compound & space group & system & functional & remark & result \\
\hline
ScRhGe & Pnma & r2SCAN structure, axes b < a < c & LAK + Boltzmann transport with a constant mean free path & the same calculation in r2SCAN missed its lab check; the mean Hall coefficient's sign depends on the scattering that is assumed & low-field ordinary Hall constant at 295 K for a field applied along the a direction (positive if hole-like) 3.90 ×10⁻¹⁰ m³/C; normal Hall coefficient at 295 K (low field along b, negative for n-type conduction) 2.15 ×10⁻¹⁰ m³/C; low-field ordinary Hall coeff. (295 K, B ∥ c, n-type negative) -6.89 ×10⁻¹⁰ m³/C; direction-averaged ordinary low-field Hall coefficient R$_{H}$ at 295 K (negative for electrons) -0.280 ×10⁻¹⁰ m³/C \\
monoclinic Pt$_{5}$Bi$_{8}$I$_{3}$ & C2/m, No. 12 & r2SCAN structure, axes b < c < a & r2SCAN + SOC + Boltzmann transport with a constant mean free path & the same calculation in r2SCAN missed its lab check; without dispersion, so weakly bound layers or chains may lie too far apart; so anisotropic that a polycrystal's value can lie far from the mean & direction-averaged ordinary low-field Hall coefficient R$_{H}$ at 295 K (negative for electrons) 22.5 ×10⁻¹⁰ m³/C \\
rutile-type iridium oxide & - & r2SCAN structure & HSE06 + Boltzmann transport with a constant mean free path & the same calculation in r2SCAN missed its lab check & low-field ordinary Hall constant at 295 K for a field applied along the a direction (positive if hole-like) 1.66 ×10⁻¹⁰ m³/C; low-field ordinary Hall coeff. (295 K, B ∥ c, n-type negative) -0.699 ×10⁻¹⁰ m³/C; direction-averaged ordinary low-field Hall coefficient R$_{H}$ at 295 K (negative for electrons) 0.875 ×10⁻¹⁰ m³/C \\
orthorhombic SrSn & Cmcm, No. 63 & axes c < a < b & RPBE + Boltzmann transport with electron-phonon scattering & the same calculation in r2SCAN missed its lab check on Hall coefficients for a constant mean free path; so anisotropic that a polycrystal's value can lie far from the mean & low-field ordinary Hall constant at 295 K for a field applied along the a direction (positive if hole-like) -15.3 ×10⁻¹⁰ m³/C; normal Hall coefficient at 295 K (low field along b, negative for n-type conduction) 15.1 ×10⁻¹⁰ m³/C; low-field ordinary Hall coeff. (295 K, B ∥ c, n-type negative) 2.56 ×10⁻¹⁰ m³/C; direction-averaged ordinary low-field Hall coefficient R$_{H}$ at 295 K (negative for electrons) 0.795 ×10⁻¹⁰ m³/C \\
rhombohedral Y$_{4}$Rh$_{9}$Si$_{5}$ & R$\bar{3}$m, No. 166 & r2SCAN structure & HSE06 + Boltzmann transport with a constant mean free path & the same calculation in r2SCAN missed its lab check; so anisotropic that a polycrystal's value can lie far from the mean & low-field ordinary Hall constant at 295 K for a field applied along the a direction (positive if hole-like) 3.94 ×10⁻¹⁰ m³/C; low-field ordinary Hall coeff. (295 K, B ∥ c, n-type negative) 10.5 ×10⁻¹⁰ m³/C; direction-averaged ordinary low-field Hall coefficient R$_{H}$ at 295 K (negative for electrons) 6.12 ×10⁻¹⁰ m³/C \\
orthorhombic Zr$_{3}$As$_{2}$ & Pnma, No. 62 & r2SCAN structure, axes b < c < a & PBEsol + Boltzmann transport with a constant mean free path & the same calculation in r2SCAN missed its lab check; a component's sign depends on the scattering that is assumed & low-field ordinary Hall constant at 295 K for a field applied along the a direction (positive if hole-like) -0.461 ×10⁻¹⁰ m³/C; normal Hall coefficient at 295 K (low field along b, negative for n-type conduction) -14.7 ×10⁻¹⁰ m³/C; low-field ordinary Hall coeff. (295 K, B ∥ c, n-type negative) 5.42 ×10⁻¹⁰ m³/C; direction-averaged ordinary low-field Hall coefficient R$_{H}$ at 295 K (negative for electrons) -3.25 ×10⁻¹⁰ m³/C \\
cubic Li$_{2}$MgTl & Fm$\bar{3}$m, No. 225 & r2SCAN structure & r2SCAN + SOC + Boltzmann transport with a constant relaxation time & the same calculation in r2SCAN missed its lab check on Hall coefficients for a constant mean free path & ordinary R$_{H}$ at 295 K (low-field limit, negative if electron-like) 0.475 ×10⁻¹⁰ m³/C \\
orthorhombic NaIrO$_{3}$ & Cmcm, No. 63 & r2SCAN structure, axes a < c < b & PBEsol + Boltzmann transport with a constant relaxation time & the same calculation in r2SCAN missed its lab check on Hall coefficients for a constant mean free path; so anisotropic that a polycrystal's value can lie far from the mean; numerically unsure, as it hardly conducts in one direction & low-field ordinary Hall constant at 295 K for a field applied along the a direction (positive if hole-like) -4.11 ×10⁻¹⁰ m³/C; normal Hall coefficient at 295 K (low field along b, negative for n-type conduction) -1.24 ×10⁻¹⁰ m³/C; low-field ordinary Hall coeff. (295 K, B ∥ c, n-type negative) -0.106 ×10⁻¹⁰ m³/C; direction-averaged ordinary low-field Hall coefficient R$_{H}$ at 295 K (negative for electrons) -1.82 ×10⁻¹⁰ m³/C \\
Ta$_{2}$AlC MAX phase & P6$_{3}$/mmc, No. 194 & r2SCAN structure & LAK + Boltzmann transport with a constant relaxation time & the same calculation in r2SCAN missed its lab check on Hall coefficients for a constant mean free path; so anisotropic that a polycrystal's value can lie far from the mean & low-field ordinary Hall constant at 295 K for a field applied along the a direction (positive if hole-like) -4.70 ×10⁻¹⁰ m³/C; low-field ordinary Hall coeff. (295 K, B ∥ c, n-type negative) -0.455 ×10⁻¹⁰ m³/C; direction-averaged ordinary low-field Hall coefficient R$_{H}$ at 295 K (negative for electrons) -3.29 ×10⁻¹⁰ m³/C \\
orthorhombic YVB$_{4}$ & Pbam, No. 55 & r2SCAN structure, axes c < a < b & PBEsol + Boltzmann transport with a constant relaxation time & the same calculation in r2SCAN missed its lab check on Hall coefficients for a constant mean free path; so anisotropic that a polycrystal's value can lie far from the mean & low-field ordinary Hall constant at 295 K for a field applied along the a direction (positive if hole-like) -31.6 ×10⁻¹⁰ m³/C; normal Hall coefficient at 295 K (low field along b, negative for n-type conduction) -24.1 ×10⁻¹⁰ m³/C; low-field ordinary Hall coeff. (295 K, B ∥ c, n-type negative) 16.6 ×10⁻¹⁰ m³/C; direction-averaged ordinary low-field Hall coefficient R$_{H}$ at 295 K (negative for electrons) -13.0 ×10⁻¹⁰ m³/C \\
B11 TiAu & P4/nmm, No. 129 & - & r2SCAN + Boltzmann transport with electron-phonon scattering & this method missed its lab check on Hall coefficients for a constant mean free path; so anisotropic that a polycrystal's value can lie far from the mean & low-field ordinary Hall constant at 295 K for a field applied along the a direction (positive if hole-like) 1.19 ×10⁻¹⁰ m³/C; low-field ordinary Hall coeff. (295 K, B ∥ c, n-type negative) 1.24 ×10⁻¹⁰ m³/C; direction-averaged ordinary low-field Hall coefficient R$_{H}$ at 295 K (negative for electrons) 1.21 ×10⁻¹⁰ m³/C; lattice-scattering-limited Hall mobility at 295 K based on averages over directions 7.6 cm² V⁻¹ s⁻¹ \\
ThCr2Si2-type BaRu$_{2}$As$_{2}$ & I4/mmm, No. 139 & r2SCAN structure & r2SCAN + SOC + Boltzmann transport with a constant mean free path & the same calculation in r2SCAN missed its lab check & low-field ordinary Hall constant at 295 K for a field applied along the a direction (positive if hole-like) 5.84 ×10⁻¹⁰ m³/C; low-field ordinary Hall coeff. (295 K, B ∥ c, n-type negative) -3.77 ×10⁻¹⁰ m³/C; direction-averaged ordinary low-field Hall coefficient R$_{H}$ at 295 K (negative for electrons) 2.64 ×10⁻¹⁰ m³/C \\
tetragonal LaIrIn$_{5}$ & P4/mmm, No. 123 & r2SCAN structure & r2SCAN + SOC + Boltzmann transport with a constant relaxation time & the same calculation in r2SCAN missed its lab check on Hall coefficients for a constant mean free path & low-field ordinary Hall constant at 295 K for a field applied along the a direction (positive if hole-like) 0.604 ×10⁻¹⁰ m³/C; low-field ordinary Hall coeff. (295 K, B ∥ c, n-type negative) -4.77 ×10⁻¹⁰ m³/C; direction-averaged ordinary low-field Hall coefficient R$_{H}$ at 295 K (negative for electrons) -1.19 ×10⁻¹⁰ m³/C \\
Zr5Pb3Si & P63/mcm & r2SCAN structure & HSE06 + Boltzmann transport with a constant relaxation time & the same calculation in r2SCAN missed its lab check on Hall coefficients for a constant mean free path; the mean Hall coefficient's sign depends on the scattering that is assumed & low-field ordinary Hall constant at 295 K for a field applied along the a direction (positive if hole-like) -1.71 ×10⁻¹⁰ m³/C; low-field ordinary Hall coeff. (295 K, B ∥ c, n-type negative) -1.61 ×10⁻¹⁰ m³/C; direction-averaged ordinary low-field Hall coefficient R$_{H}$ at 295 K (negative for electrons) -1.68 ×10⁻¹⁰ m³/C \\
CoPdP & P4/nmm & r2SCAN structure & HSE06 + Boltzmann transport with a constant relaxation time & the same calculation in r2SCAN missed its lab check on Hall coefficients for a constant mean free path; the mean Hall coefficient's sign depends on the scattering that is assumed & low-field ordinary Hall constant at 295 K for a field applied along the a direction (positive if hole-like) 5.37 ×10⁻¹⁰ m³/C; low-field ordinary Hall coeff. (295 K, B ∥ c, n-type negative) -4.95 ×10⁻¹⁰ m³/C; direction-averaged ordinary low-field Hall coefficient R$_{H}$ at 295 K (negative for electrons) 1.93 ×10⁻¹⁰ m³/C \\
Li2CdPb & Fm-3m & - & RPBE + Boltzmann transport with electron-phonon scattering & the same calculation in r2SCAN missed its lab check on Hall coefficients for a constant mean free path & ordinary R$_{H}$ at 295 K (low-field limit, negative if electron-like) 0.244 ×10⁻¹⁰ m³/C; phonon-limited Hall mobility μ$_{H}$ at 295 K 1.3 cm² V⁻¹ s⁻¹ \\
HfNi2Si2 & I4/mmm & r2SCAN structure & PBEsol + Boltzmann transport with a constant mean free path & the same calculation in r2SCAN missed its lab check & low-field ordinary Hall constant at 295 K for a field applied along the a direction (positive if hole-like) 1.03 ×10⁻¹⁰ m³/C; low-field ordinary Hall coeff. (295 K, B ∥ c, n-type negative) 0.156 ×10⁻¹⁰ m³/C; direction-averaged ordinary low-field Hall coefficient R$_{H}$ at 295 K (negative for electrons) 0.741 ×10⁻¹⁰ m³/C \\
hexagonal Zr$_{5}$Pb$_{3}$ & P6$_{3}$/mcm, No. 193 & r2SCAN structure & PBEsol + Boltzmann transport with a constant mean free path & the same calculation in r2SCAN missed its lab check; a component's sign depends on the scattering that is assumed & low-field ordinary Hall constant at 295 K for a field applied along the a direction (positive if hole-like) -2.93 ×10⁻¹⁰ m³/C; low-field ordinary Hall coeff. (295 K, B ∥ c, n-type negative) 6.71 ×10⁻¹⁰ m³/C; direction-averaged ordinary low-field Hall coefficient R$_{H}$ at 295 K (negative for electrons) 0.283 ×10⁻¹⁰ m³/C \\
orthorhombic LuRhGe & Pnma, No. 62 & r2SCAN structure, axes b < a < c & HSE06 + Boltzmann transport with a constant relaxation time & the same calculation in r2SCAN missed its lab check on Hall coefficients for a constant mean free path & low-field ordinary Hall constant at 295 K for a field applied along the a direction (positive if hole-like) 4.89 ×10⁻¹⁰ m³/C; normal Hall coefficient at 295 K (low field along b, negative for n-type conduction) 3.41 ×10⁻¹⁰ m³/C; low-field ordinary Hall coeff. (295 K, B ∥ c, n-type negative) -2.27 ×10⁻¹⁰ m³/C; direction-averaged ordinary low-field Hall coefficient R$_{H}$ at 295 K (negative for electrons) 2.01 ×10⁻¹⁰ m³/C \\
tetragonal Ca$_{5}$Si$_{3}$ & I4/mcm, No. 140 & r2SCAN structure & r2SCAN + Boltzmann transport with a constant mean free path & this method missed its lab check; the structure isn't fully relaxed; the mean Hall coefficient's sign depends on the scattering that is assumed; the bands' parts of the mean Hall coefficient nearly cancel, so unequal scattering could change even its sign & low-field ordinary Hall constant at 295 K for a field applied along the a direction (positive if hole-like) 29.1 ×10⁻¹⁰ m³/C; low-field ordinary Hall coeff. (295 K, B ∥ c, n-type negative) -49.7 ×10⁻¹⁰ m³/C; direction-averaged ordinary low-field Hall coefficient R$_{H}$ at 295 K (negative for electrons) 2.83 ×10⁻¹⁰ m³/C \\
orthorhombic Mo$_{2}$Ni$_{6}$P$_{3}$ & Pmmn, No. 59 & r2SCAN structure, axes a < c < b & LAK + Boltzmann transport with a constant relaxation time & the same calculation in r2SCAN missed its lab check on Hall coefficients for a constant mean free path & low-field ordinary Hall constant at 295 K for a field applied along the a direction (positive if hole-like) 0.775 ×10⁻¹⁰ m³/C; normal Hall coefficient at 295 K (low field along b, negative for n-type conduction) 7.25 ×10⁻¹⁰ m³/C; low-field ordinary Hall coeff. (295 K, B ∥ c, n-type negative) 3.60 ×10⁻¹⁰ m³/C; direction-averaged ordinary low-field Hall coefficient R$_{H}$ at 295 K (negative for electrons) 3.88 ×10⁻¹⁰ m³/C \\
orthorhombic HfSb & Cmcm, No. 63 & r2SCAN structure, axes a < b < c & HSE06 + Boltzmann transport with a constant mean free path & the same calculation in r2SCAN missed its lab check; the mean Hall coefficient's sign depends on the scattering that is assumed & low-field ordinary Hall constant at 295 K for a field applied along the a direction (positive if hole-like) 1.04 ×10⁻¹⁰ m³/C; normal Hall coefficient at 295 K (low field along b, negative for n-type conduction) 7.42 ×10⁻¹⁰ m³/C; low-field ordinary Hall coeff. (295 K, B ∥ c, n-type negative) 3.06 ×10⁻¹⁰ m³/C; direction-averaged ordinary low-field Hall coefficient R$_{H}$ at 295 K (negative for electrons) 3.84 ×10⁻¹⁰ m³/C \\
Chevrel-phase TlMo$_{6}$S$_{8}$ & - & r2SCAN structure & HSE06 + Boltzmann transport with a constant mean free path & the same calculation in r2SCAN missed its lab check & low-field ordinary Hall constant at 295 K for a field applied along the a direction (positive if hole-like) -9.57 ×10⁻¹⁰ m³/C; low-field ordinary Hall coeff. (295 K, B ∥ c, n-type negative) -5.55 ×10⁻¹⁰ m³/C; direction-averaged ordinary low-field Hall coefficient R$_{H}$ at 295 K (negative for electrons) -8.23 ×10⁻¹⁰ m³/C \\
tetragonal Sc$_{2}$Ni$_{2}$In & P4/mbm, No. 127 & r2SCAN structure & r2SCAN + Boltzmann transport with a constant mean free path & this method missed its lab check; so anisotropic that a polycrystal's value can lie far from the mean & low-field ordinary Hall constant at 295 K for a field applied along the a direction (positive if hole-like) -0.771 ×10⁻¹⁰ m³/C; low-field ordinary Hall coeff. (295 K, B ∥ c, n-type negative) -10.2 ×10⁻¹⁰ m³/C; direction-averaged ordinary low-field Hall coefficient R$_{H}$ at 295 K (negative for electrons) -3.91 ×10⁻¹⁰ m³/C \\